First-principles data

1. SiH3SiH2 adsorbate on tetragonal MoSi2(112) (Si termination) precovered with C6H6 at 1.8 nm⁻², in-plane cell area 1.65 nm²: rev-vdW-DF2 shortest bond from adsorbate Si to surface Si 2.37 Å, longest Si-H bond length within the adsorbate 1.51 Å, Si-Si bond length within the adsorbate 2.36 Å
2. SiH3SiH2 adsorbed on (111)-oriented, Ni/Si-terminated NiSi after prior adsorption of 2.6 PF3 per nm², in-plane cell area 1.16 nm²: rev-vdW-DF2 shortest bond from adsorbate Si to surface Si 2.37 Å, longest Si-H bond length within the adsorbate 1.50 Å, Si-Si bond length within the adsorbate 2.36 Å
3. adsorbed SiH2CH3 on Si-terminated NiSi2(111) carrying 9.5 pre-adsorbed Cl per nm², in-plane cell area 1.15 nm²: rev-vdW-DF2 (remark: the surface itself rearranges; the layer rearranges into a higher form than its reference, and a lower one may exist) shortest bond from adsorbate Si to surface Si 2.43 Å, C-H bond length within the adsorbate 1.10 Å, C-Si bond length within the adsorbate 1.87 Å, longest Si-H bond length within the adsorbate 1.49 Å
4. adsorbed SiCl3 on the Ni-terminated δ-phase Ni2Si(100) slab (lattice parameters b < a < c) with a preadsorbed Si coverage of 15.3 nm⁻², in-plane cell area 1.05 nm²: rev-vdW-DF2 shortest bond from adsorbate Si to surface Si 2.37 Å, longest Cl-Si bond length within the adsorbate 2.08 Å
5. SiH3SiH2 adsorbed on Si-terminated C54-TiSi2(111) precovered with 3.9 (Cp) per nm², in-plane cell area 1.82 nm²: rev-vdW-DF2 (remark: the surface itself rearranges; the layer has a lower arrangement that the search missed) shortest bond from adsorbate Si to surface Si 2.35 Å, shortest bond from adsorbate Si to surface Ti 2.95 Å, shortest bond from adsorbate H to surface Ti 1.98 Å, longest Si-H bond length within the adsorbate 1.56 Å, Si-Si bond length within the adsorbate 2.38 Å